We ran PW91 on a sheet of PdNb2SeS5 (remark: doubtful: it includes the strain energy of another functional's geometry) and found that its mixing energy relative to isostructural PdNb2S6 and PdNb2Se6 sheets is 3.460 meV per atom.